First-principles data

threefold-coordinated N with a dangling bond (bonded to two Al and one Ga) near SiO2/Al0.25Ga0.75N interfaces on polar Al0.25Ga0.75N faces, 0.8 Å into the Al0.25Ga0.75N from interface 2, the N face, (000-1), of Al0.25Ga0.75N against SiO2, total charge 0, reaction: N• + H2 → N-H + H / HSE06 + transition-state theory with a kT/h prefactor (remark: one path at one site in one model; not checked against measurements) / log10 of the zero-point-corrected reverse rate per second (at 125 °C): 5.4 / log10 of the zero-point-corrected reverse rate per second (at 400 °C): 8.7
germanium (#227), (111) lamella of four hexagonal-stacked layers, both faces together / HSE06 on r2SCAN geometries (remark: not checked against measurements) / fault energy: 144 mJ/m²
otherwise H-terminated Si(110), reaction SnH3* → SnH* + H2(g) (elimination from an adsorbed fragment; the group's H leaves with one of its own H atoms) at two bonded surface atoms (Si-SnH3 and Si-H), 1.25 nm² cell / r2SCAN+rVV10 (remark: not checked against measurements; a higher saddle may lie on the way; the surface rearranged as it relaxed) / activation barrier: 1.36 eV / reverse barrier (from the adsorbed products): 0.88 eV
gallium antimonide (#216), Cu_i at a (110) anti-phase boundary (APB), charge +1, relative to its lowest site in the bulk / r2SCAN (VASP) (remark: not checked against measurements) / site energy (0.0 Å from the fault's middle, beside 4 Ga and 2 Sb): -0.042 eV / site energy (0.0 Å from the fault's middle, beside 2 Ga and 4 Sb): -0.030 eV / site energy (1.1 Å from the fault's middle, beside 3 Ga and 3 Sb): -0.043 eV / site energy (2.0 Å from the fault's middle, beside 3 Ga and 3 Sb): 0.069 eV / site energy (2.2 Å from the fault's middle, beside 3 Ga and 3 Sb): -0.067 eV / site energy (3.3 Å from the fault's middle, beside 3 Ga and 3 Sb): 0.008 eV
hexafluorobutadiene adsorbed on bare AlN(10-10), coverage 1.08 per nm², intact / r2SCAN+rVV10 (remark: at best metastable, as a reacted form is lower in r2SCAN+rVV10) / shortest bond from adsorbate C to surface Al: 2.07 Å / shortest bond from adsorbate F to surface Al: 1.95 Å / shortest bond from adsorbate C to surface N: 1.42 Å / largest change in C-C bond length on adsorption: 0.234 Å / largest change in C-F bond length on adsorption: 0.099 Å
unsupported 3-cation-layer HfO2 (-111) slab cleaved from the monoclinic P21/c phase, in-plane lattice relaxed, with areas as cut, bare / one-shot HSE06 on r2SCAN+rVV10 orbitals and geometries (remark: this method missed its lab check; the k-mesh can miss a band edge) / ionisation energy (from the bulk band edge, mean of both faces): 8.01 eV
one Mo atom on free-standing pristine monolayer 1H-WSe2, at 2% biaxial tension / RPBE on r2SCAN+rVV10 geometries (remark: the same calculation in r2SCAN+rVV10 missed its lab check; the top is a crossing of two electronic states) / energy relative to the free atom (at the transition state for passing through): 0.37 eV
gas-phase reaction SeI2 → SeI + I / r2SCAN-D4//PBE0-D3(BJ) (remark: spin-orbit coupling is treated only roughly) / bond dissociation enthalpy at 298 K: 144.9 kJ/mol
the gas-phase dissociative ionization e⁻ + SbHBr → SbH + Br⁺ + 2 e⁻ / r2SCAN-D4//ωB97X-D3(BJ) (remark: not checked against measurements) / thermochemical threshold energy at 0 K: 14.51 eV
COOH adsorbate on Ru(0001) / RPBE//rev-vdW-DF2 (remark: the same calculation in rev-vdW-DF2 missed its lab check) / formation energy (against H2O(g), CH4(g) and H2(g)): 1.88 eV
pristine Cu(111) against a methylated amorphous SiO2 model of SiOCH bearing 2.8 Si-CH3 and 1.4 OH groups per nm², initial uptake of dicarbonyl(cyclopentadienyl)(ethyl)ruthenium after the inhibitor bis(dimethylamino)dimethylsilane (100 Pa; a full layer wherever it stays), precursor at 10 Pa / transition-state theory on rev-vdW-DF2//r2SCAN+rVV10 (no better than guessing on published processes) (remark: this method missed its lab check on sticking probabilities; first steps on ideal surfaces, not a film's selectivity; one patch of a glass that a learned potential made; the limits are for a further step that takes 1 s or no time; the slab may have a lower form; this approach missed its lab check on selectivity; uptake on Cu(111) may be too low) / lower limit of log10 of the uptake rate on Cu(111) over that on SiOCH (150 °C): 10.3 / lower limit of log10 of the uptake rate on Cu(111) over that on SiOCH (250 °C): 7.6 / lower limit of log10 of the uptake rate on Cu(111) over that on SiOCH (350 °C): 5.6 / upper limit of log10 of the uptake rate on Cu(111) over that on SiOCH (150 °C): 16.6 / upper limit of log10 of the uptake rate on Cu(111) over that on SiOCH (250 °C): 12.8 / upper limit of log10 of the uptake rate on Cu(111) over that on SiOCH (350 °C): 10.6
hydroxylated m-ZrO2(-111) with 4.5 bridging OH/nm², bis(tert-butylimido)bis(dimethylamido)molybdenum adsorbed, 1.33 nm² cell / ωB97M-V//r2SCAN+rVV10 (remark: not checked against measurements; includes a rearrangement of the surface) / molecular adsorption energy (negative if bound): -2.48 eV
the gas-phase dissociative ionization e⁻ + Zn(SMe)2 → Zn(SMe) + SMe⁺ + 2 e⁻ / CCSD(T)//ωB97X-D3(BJ) (remark: not checked against measurements) / thermochemical threshold energy at 0 K: 12.60 eV
(0001)-oriented α-Al2O3 with a bare surface, band of the rock of CH3 bonded to N (the 3rd highest in wavenumber of 3 such; 2 modes per cell) at the reacting site after the step SiMe3(NMe2) → SiMe3* + NMe2*, 1.4 nm² cell / r2SCAN+rVV10 (remark: not checked against measurements; the product may have lower forms) / infrared intensity (per cell, field normal to the surface): 0.1 km/mol
an isolated pair of neutral P and Os atoms, lowest electronic state found, relative to the separate atoms / scalar-relativistic Hartree-Fock (remark: not checked against measurements; lacks spin-orbit coupling, which matters here) / interaction energy (1.5 Å apart): 11.56 eV / interaction energy (1.6 Å apart): 6.544 eV / interaction energy (1.8 Å apart): 1.686 eV / interaction energy (2 Å apart): -0.143 eV
a-InZnO (In:Zn = 1:3), O atom (bonded to 2 In and 2 Zn; 3.02 Å from the defect) at an O vacancy (charge 0; the missing O was bonded to 2 In and 2 Zn; nearest metals In at 1.7 Å, Zn at 2.3 Å, In at 2.5 Å, Zn at 2.6 Å and Zn at 3.1 Å) / r²SCAN (remark: such values missed their lab check; a learned potential made the glass; it may ionize in a larger cell; includes a lasting rearrangement of the glass) / quadrupole coupling C_Q of ¹⁷O: 1.80 MHz / field-gradient asymmetry η: 0.57
pristine C54-TiSi2(001), reaction Hf(NMe2)4 → C8H23HfN4* + H* (by C-H scission; Hf(NMe2)4 = tetrakis(dimethylamido)hafnium) at a full inhibitor layer of acetic acid (bound by AcOH → C2H3O2* + H*; 3.2 per nm²), less one molecule per cell,, 1.57 nm² cell, gas at 10 Pa / transition-state theory on r2SCAN+rVV10 (remark: not checked against measurements; assumes that the H is carried off; the slab has a lower form; with estimated vibrations) / log10 of the net rate per site in s⁻¹, ignoring competing reactions (150 °C): -0.3 / log10 of the net rate per site in s⁻¹, ignoring competing reactions (250 °C): -1.5 / log10 of the net rate per site in s⁻¹, ignoring competing reactions (350 °C): -2.4
amorphous InGaZnO4 cooled from the melt at 270 K/ps, O atom (bonded to 3 Ga at 1.83 to 2.08 Å), defect-free, quenched sample 5 / HSE06 on r2SCAN geometries (remark: such values missed their lab check; a learned potential made the glass) / quadrupole coupling C_Q of ¹⁷O: 4.04 MHz
β-silicon nitride (#176), Fe_i defect, charge +1, spin 3/2, about S6 symmetry / PBEsol on HSE06 geometries / net spin on all the Fe atoms: 2.88 electrons / net spin on all the N atoms: 0.16 electrons / net spin on all the Si atoms: -0.04 electrons
gaseous Zr(CH2tBu)Cl2, name: dichloro(neopentyl)zirconium / ωB97M-V//ωB97X-D3(BJ) (remark: not checked against measurements) / adiabatic ionization energy (the cation is rearranged): 6.28 eV
H_i defect in amorphous In-Ga-Zn oxide, cation ratio In:Ga:Zn = 1:2:1, mean over sites / HISS (remark: a learned potential made the glass; not checked against measurements; leaves out levels buried in the valence band, so may be too shallow; some of its traps are shallow in r2SCAN, and may ionise in a larger cell) / filled Kohn-Sham defect level relative to the conduction band minimum (charge -1, as a hydroxyl beside two trapped electrons): -1.66 eV
low quartz (silicon dioxide), nearest-neighbor N_O–Sn_Si pair, charge 0, spin 1/2, about C1 symmetry, nucleus: O with 1 Si at 1.60 Å and 1 Sn at 1.92 Å, 3.12 Å from the atom with the most spin / HSE06 / net p spin on the atom (in its PAW sphere): 0.008 electrons
ruthenium monosilicide (#221), random distribution of ruthenium vacancies, 11.8 per 100 lattice sites, or 24% of the Ru sites / PBEsol / typical distance from Ru to the nearest Ru: 2.85 Å / typical distance from Ru to the nearest Si: 2.43 Å / typical distance from Si to the nearest Si: 2.72 Å
a free-standing (100) film of 6 cation layers cut from β (C2/m) Ga2O3, indexed on a 12.2 × 3.0 × 5.8 Å cell, 2×1 cell, bare / one-shot HSE06 on r2SCAN+rVV10 orbitals and geometries (remark: not checked against measurements; the k-mesh can miss a band edge) / electron affinity (from the bulk band edge, mean of both faces): 4.05 eV